DFT results

Calculations on tetragonal ZrCuAl₂ (No. 123) with r2SCAN meta-GGA yield a V/N of 16 A^3/atom.
With r2SCAN meta-GGA, we obtain for pyrochlore Pr₂Hf₂O₇ a V/N of 14 A^3/atom.
Calculations on Pr5NiSb2 (Pbam) with r²SCAN+rVV10 yield a V/N of 30 A^3/atom.
Calculations on monoclinic Ge₂AsS₂ (No. 12) with r²SCAN+D4 yield a V/N of 24 A^3/atom.